{"compound": "monoclinic Ti₃CN₂", "space_group": "C2/m", "system": "Nb dopant on a Ti site (Nb(Ti)) (site 1 of 2), substitution level 1/15", "method": "PET-OMat-S (machine-learned potential)", "ΔE_sub [eV]": 1.3}
{"compound": "HfZrSe6", "system": "sheet", "method": "WC", "ΔHf [eV/atom]": -1.1}
{"compound": "rhombohedral HfZrCSe", "space_group": "R3m", "system": "P dopant on a Se site (P(Se)), -2.4% equibiaxial strain parallel to (0001), P doping level 14.3%", "method": "PBE", "density of states within about 0.4 eV of the Fermi energy [states/eV per atom]": 0.283}
{"compound": "monoclinic Mg₄Cd₃O₇", "space_group": "C2/m", "method": "SevenNet-l3i5 (machine-learned potential)", "θD from the mean sound velocity [K]": 501.7}
{"compound": "ferroelectric LiNbO₃", "space_group": "R3c", "system": "(112̄0) facet, slab thickness = 5.2 Å", "expt.": "LiNbO3 (R3c): electron affinity = 1.5 eV", "method": "HSE06@PBE", "E_vac − E_CBM [eV]": 2.7}
{"compound": "orthorhombic LaTiNO₂", "space_group": "I2₁2₁2₁", "system": "Y dopant on a La site (Y(La)), substitution level 1/6", "method": "PBEsol", "ΔE_sub [eV]": 0.2}
{"compound": "monoclinic ordered Ta₁.₅Nb₀.₅O₅", "space_group": "Pm", "system": "neutral Nb self-interstitial (Nbᵢ), relative to the pure elements, supercell of 28 atoms", "method": "PBEsol", "remark": "doubtful: it includes the strain energy of another functional's geometry", "formation energy [eV]": 2.3}
{"compound": "D03 Fe3Co", "space_group": "Fm-3m", "system": "(110) surface, 8.0 Å film", "method": "PET-OMat-S (machine-learned potential)", "γ_surf [J/m2]": 2.4}
{"compound": "orthorhombic GeSc₂SeTe₃", "space_group": "Imm2", "system": "(010) facet, slab thickness = 8.7 Å", "method": "PBE", "calculated Eg^dir [eV]": 0.683}
{"compound": "orthorhombic ZrTiN", "space_group": "Cmmm", "system": "(010) facet, slab thickness = 7.7 Å", "method": "PET-OMAD-S (machine-learned potential)", "γ_surf [J/m2]": 2.4}
{"compound": "CuAu-ordered InGaP2", "space_group": "P-4m2", "method": "PET-OMat-S (machine-learned potential)", "B0 [GPa]": 67}
{"compound": "tetragonal GaSb", "space_group": "I4̄m2", "system": "(100) facet, slab thickness = 16.3 Å", "expt.": "bulk GaSb (phase not stated): band gap = 0.68 eV (300 K, thermal band gap)", "method": "r²SCAN", "calculated band-gap energy [eV]": 0.0}